Calculated properties

Calculations on the antipolar Pbca phase of Hf0.5Zr0.5O2 with 6.25% Sn substitution on the cation sublattice (epitaxially strained to the (001) plane of the polar phase at 0% biaxial strain, in its own lowest-energy orientation, single Hf15Zr15Sn2O64 SQS) with r2SCAN+rVV10 (remark: not checked against measurements) yield a film energy relative to the polar orthorhombic phase (Pca2_1) film of -14.1 meV per formula unit. With DFT (LDA), we obtain for polar o-Hf0.5Zr0.5O2 with 6.25% of the cations replaced by Lu and 1.56% of the O sites left vacant as compensation (epitaxially strained to the (001) plane of the polar phase at -2% biaxial strain, in its own lowest-energy orientation, single Hf15Zr15Lu2O63 SQS) (remark: not checked against measurements) a film energy relative to the polar orthorhombic phase (Pca2_1) film of -25.4 meV per formula unit. With DFT (LDA), we obtain for antipolar orthorhombic (Pbca) HfO2 with Ti on 12.5% of the cation sites (clamped to the polar phase's (111) plane at -2% biaxial strain, in its own lowest orientation, one quasi-random Hf28Ti4O64 cell) (remark: not checked against measurements) a film energy relative to the polar orthorhombic phase (Pca2_1) film of -22.1 meV per formula unit. With HSE06 on r2SCAN+rVV10 geometries, we obtain for scandium-doped tetragonal HfO2 (space group P42/nmc) with Sc on 6.25% of its cation sites and compensating vacancies on 1.56% of its O sites (epitaxially strained to the (111) plane of the polar phase at -2% biaxial strain, in its own lowest-energy orientation, single Hf30Sc2O63 SQS) (remark: the same calculation in r2SCAN+rVV10 missed its lab check; the tetragonal cell is distorted, and is tetragonal only on average) a film energy relative to the polar orthorhombic phase (Pca2_1) film of 10.8 meV per formula unit. With HSE06 on r2SCAN+rVV10 geometries, we obtain for polar o-HfO2 with 6.25% of the cations replaced by Gd and 1.56% of the O sites left vacant as compensation (epitaxially strained to the (111) plane of the polar phase at 0% biaxial strain, in its own lowest-energy orientation, single Hf30Gd2O63 SQS) (remark: not checked against measurements) a film energy relative to the polar orthorhombic phase (Pca2_1) film of 0.0 meV per formula unit. Calculations on orthorhombic ZrO2 (space group Pbca, antipolar) (film constrained in plane to the (011) net of the polar phase, biaxially strained by 0%, in its own energetically favored orientation) with DFT (LDA) (remark: not checked against measurements) yield a film energy relative to the polar orthorhombic phase (Pca2_1) film of -12.9 meV per formula unit. With HSE06 on r2SCAN+rVV10 geometries, we obtain for monoclinic Hf0.5Zr0.5O2, space group P21/c, doped with gadolinium (12.5% of cation sites) and containing 3.12% compensating oxygen vacancies (epitaxially strained to the (001) plane of the polar phase at +2% biaxial strain, in its own lowest-energy orientation, single Hf14Zr14Gd4O62 SQS) (remark: not checked against measurements) a film energy relative to the polar orthorhombic phase (Pca2_1) film of -62.2 meV per formula unit. Calculations on magnesium-doped tetragonal HfO2 (space group P42/nmc) with Mg on 6.25% of its cation sites and compensating vacancies on 3.12% of its O sites (epitaxially strained to the (111) plane of the polar phase at 0% biaxial strain, in its own lowest-energy orientation, single Hf30Mg2O62 SQS) with DFT (LDA) (remark: the same calculation in r2SCAN+rVV10 missed its lab check; the tetragonal cell is distorted, and is tetragonal only on average) yield a film energy relative to the polar orthorhombic phase (Pca2_1) film of 6.1 meV per formula unit. Calculations on monoclinic P21/c HfO2 co-doped with La (6.25%) and Nb (6.25%) on the cation sublattice (epitaxially strained to the (001) plane of the polar phase at +2% biaxial strain, in its own lowest-energy orientation, single Hf28La2Nb2O64 SQS) with DFT (LDA) (remark: not checked against measurements) yield a film energy relative to the polar orthorhombic phase (Pca2_1) film of -59.7 meV per formula unit. With HSE06 on r2SCAN+rVV10 geometries, we obtain for orthorhombic Hf0.5Zr0.5O2 (space group Pbca, antipolar) (epitaxially strained to the (101) plane of the polar phase at +2% biaxial strain, in its own lowest-energy orientation, single Hf16Zr16O64 SQS) (remark: not checked against measurements) a film energy relative to the polar orthorhombic phase (Pca2_1) film of -1.1 meV per formula unit. With DFT (LDA), we obtain for the antipolar Pbca phase of ZrO2 with Ba substituted on 6.25% of the cation sites and 3.12% of the O sites vacant for charge compensation (epitaxially strained to the (001) plane of the polar phase at +2% biaxial strain, in its own lowest-energy orientation, single Zr30Ba2O62 SQS) (remark: not checked against measurements) a film energy relative to the polar orthorhombic phase (Pca2_1) film of -37.6 meV per formula unit. With r2SCAN+rVV10, we obtain for polar o-HfO2 with 6.25% of the cations replaced by La and 1.56% of the O sites left vacant as compensation (epitaxially strained to the (111) plane of the polar phase at +1% biaxial strain, in its own lowest-energy orientation, single Hf30La2O63 SQS) (remark: not checked against measurements) a film energy relative to the polar orthorhombic phase (Pca2_1) film of 0.0 meV per formula unit. With DFT-r2SCAN, we obtain for the antipolar Pbca phase of ZrO2 with 12.5% Ce substitution on the cation sublattice (epitaxially strained to the (001) plane of the polar phase at -2% biaxial strain, in its own lowest-energy orientation, single Zr28Ce4O64 SQS) (remark: not checked against measurements) a film energy relative to the polar orthorhombic phase (Pca2_1) film of -27.8 meV per formula unit. With DFT-r2SCAN, we obtain for antipolar orthorhombic (Pbca) HfO2 with Nd on 6.25% of the cation sites and compensating vacancies on 1.56% of the O sites (clamped to the polar phase's (001) plane at 0% biaxial strain, in its own lowest orientation, one quasi-random Hf30Nd2O63 cell) (remark: not checked against measurements) a film energy relative to the polar orthorhombic phase (Pca2_1) film of -11.3 meV per formula unit. With HSE06 on r2SCAN+rVV10 geometries, we obtain for the antipolar Pbca phase of ZrO2 with 6.25% Sn substitution on the cation sublattice (epitaxially strained to the (111) plane of the polar phase at +2% biaxial strain, in its own lowest-energy orientation, single Zr30Sn2O64 SQS) (remark: not checked against measurements) a film energy relative to the polar orthorhombic phase (Pca2_1) film of 21.1 meV per formula unit. Calculations on the antipolar Pbca phase of Hf0.5Zr0.5O2 with Be substituted on 3.12% of the cation sites and 1.56% of the O sites vacant for charge compensation (epitaxially strained to the (111) plane of the polar phase at -2% biaxial strain, in its own lowest-energy orientation, single Zr16Hf15BeO63 SQS) with r2SCAN+rVV10 (remark: not checked against measurements) yield a film energy relative to the polar orthorhombic phase (Pca2_1) film of -16.2 meV per formula unit.